## Ge4Si3C [R3m], (11-20) surface, 9.4 Å film
DFT-PBEsol results
DOS within ~0.2 eV of E_F: 0.252 states/eV per atom

## hexagonal Ti2PBr [P-6m2], (11-20) facet, 10.1 Å thick film
DFT-PBE results
DOS within ~0.2 eV of E_F: 0.857 states/eV per atom

## rhombohedral MnNb [R-3m], (10-10) facet, 4.3 Å thick film
DFT-PBE results
remark: doubtful
DOS within ~0.2 eV of E_F: 1.572 states/eV per atom

## orthorhombic NiIrTi2Si2 [Pmn2_1], (100) facet, 3.7 Å thick film
DFT (LDA) results
DOS within ~0.2 eV of E_F: 1.048 states/eV per atom

## BaZrFe4P4 [C2/m]
DFT-PBE results
DOS within ~0.2 eV of E_F: 0.624 states/eV per atom

## hexagonal Hf3As2S3 [P-62m], (10-10) facet, 18.5 Å thick film
DFT-r2SCAN results
DOS within ~0.2 eV of E_F: 0.114 states/eV per atom

## tetragonal Co2SrAs2 [I4/mmm], (101) facet, 3.7 Å thick film
DFT-r2SCAN results
DOS within ~0.2 eV of E_F: 1.459 states/eV per atom

## rhombohedral PtNi [R-3m], (10-10) facet, 4.6 Å thick film
DFT-PBEsol results
DOS within ~0.2 eV of E_F: 1.817 states/eV per atom
spin polarization P close to the Fermi level: -55.05 %
maximum atom-resolved spin moment: 0.886 μ_B